Simulation summary

When a freestanding sheet of rhombohedral GeSb₂SeTe₃ (R3m, rhombohedral) (1 layer) is calculated with HSE06 (remark: doubtful), the ionisation energy is 4.98 eV.

We ran LDA on the (100) face of tetragonal hafnia (HfO₂) (P4₂/nmc, tetragonal) (9.0 Å film) (remark: doubtful: it includes the strain energy of another functional's geometry) and found that its surface energy σ is 1.95 J/m2.

When a neutral native selenium interstitial in monoclinic Zr₂Sn₂S₇Se (Cm, monoclinic) (24-atom cell) is calculated with LDA, the calculated energy gap between occupied and unoccupied states is 0.089 eV.

When a neutral vacant cadmium site (4-fold site) in rhombohedral CsCd₄As₃ (R3̄m, rhombohedral) (32-atom cell) is calculated with LDA, the mean density of states in a window of roughly ±0.4 eV centred on E_F is 0.332 states/eV per atom.

When trigonal MnTiAsSb (P3m1, trigonal) is calculated with MACE-MPA-0 (machine-learned potential), the stiffness matrix element C44 is 83.78 GPa, the ν_H is 0.211, the isotropic aggregate V_P is 4.468 km/s, the aggregate shear-wave velocity V_S is 2.705 km/s and the Θ_D (elastic) is 334.1 K.

When orthorhombic CuAl₇ (Cmmm, orthorhombic) is calculated with PW91, the mean density of states in a window of roughly ±0.4 eV centred on E_F is 0.372 states/eV per atom.

When the (0001) face of A-type lutetia (17.2 Å film) is calculated with HSE06@PBE (remark: doubtful: the step to a band edge, which was taken from another method's bands, may not hold here), the ionisation energy is 7.91 eV.

We ran PBE on the (001) face of MnP-type cobalt monophosphide (10.9 Å film) and found that its mean density of states in a window of roughly ±0.2 eV centred on E_F is 0.404 states/eV per atom.

We ran PBE+D3(BJ) on neutral antisite antimony on the tellurium sublattice (site 2 of 5) in monoclinic BiSb₃SeTe₅ (Cm, monoclinic) (30-atom cell) and found that its average outward displacement of the defect's nearest neighbors is -0.114 Å and its largest displacement of a host atom is 0.116 Å.

When the (100) face of orthorhombic Cs₂CuNbSe₄ (Fddd, orthorhombic) (4.3 Å film) is calculated with PBEsol, the work function φ is 3.55 eV.

When a sheet of Al6Te3SeS2 is calculated with r2SCAN (remark: doubtful: the cell and its end members may not have kept one structure), the alloy formation energy referenced to the corresponding Al₂TeSe and Al₂TeS sheets is -2.128 meV per atom.

When orthorhombic Nb₂Si₃C₅ (Imm2, orthorhombic) is calculated with r2SCAN+rVV10, the atomic volume is 11.8 Å3/atom.